Calculated properties

thermal ALD of Cu on Cu(111) from [Cu(Me-amd)]2, then HCHO, doses: 10 Pa for 2 s then 100 Pa for 10 s, with 5 s purges, Me-amd: N,N'-dimethylacetamidinate by a mean-field microkinetic model on rev-vdW-DF2 (worse than guessing on published processes) (remark: this model missed its lab check; the precursor already loosens a ligand as it lands; the model has no sink for the precursor's carbon, so any that stays limits growth; unlimited, CVD-like growth from an endless supply of gas) → net GPC (Cu, 200 °C) 170 atoms/nm², net GPC (Cu, 300 °C) 25000 atoms/nm²